First-principles data

Compound	Space group	Case	Theory	Photon energy at α = 1 × 10⁴ cm⁻¹ including spin-orbit coupling (SOC) [eV]
trigonal Ga₄Ge₂As₄H₅BrCl₄	#156	gap: HSE06, wavelength: 589, thickness: 500	r²SCAN with spin-orbit coupling, by independent particles and with the shift to HSE06's gap, where absorption reaches 1 per μm	1.45